Simulation summary

Within RPBE, a threefold-coordinated Ge with two Si and one Ge neighbours and an unpaired dangling bond, near SiO2 on relaxed Si0.25Ge0.75(001) (1.4 Å into the Si0.25Ge0.75 from interface 1, total charge 0, reaction: Ge• + NH3 → Ge-NH2 + H) (remark: one path at one site in one model; the released atom ends up bonded, not free; an end point may not be fully relaxed; the path dips below its start; not checked against measurements) is found to have an IS energy referenced to the separated reactants, neutral dangling bond and gas-phase NH3 of 0.88 eV.
a Si₂Ge≡Si• defect at a HfO2/SiO2 dielectric on Si0.75Ge0.25(001) pseudomorphic to Si (0.4 Å into the Si0.75Ge0.25 from interface 1, the upper (001) face of Si0.75Ge0.25 against SiO2, total charge 0, reaction: Si• + NH3 → Si-NH2 + H) was studied in RPBE (remark: one path at one site in one model; the bonds that change differ from those named; the released atom ends up bonded, not free; not checked against measurements), where its IS energy referenced to the separated reactants, neutral dangling bond and gas-phase NH3 equals -0.39 eV and its energy at the top of the minimum-energy path relative to the unreacted neutral dangling bond and isolated NH3 equals 1.12 eV.